Sr2ZrF8 [C2/m] | HSE | theoretical smallest direct band-gap energy Eg,dir 7.76 eV | theoretical Eg (with SOC) 7.72 eV